Simulation summary

| crystal | space group | functional | energy of mixing from Cd2SeTe and Zn2SeTe in the P3m1 structure [meV/atom] |
|---|---|---|---|
| ZnCdSeTe | Cm | r2SCAN meta-GGA | 17.55 |